Computed values

Co2Cu (space group P4/mmm) was studied in SevenNet-l3i5 (machine-learned potential), where its volume per atom equals 14 Å3/atom.
Within DFT-PBE, Ba3Ti2SnO9 (space group Cmmm) is found to have a volume per atom of 14 Å3/atom.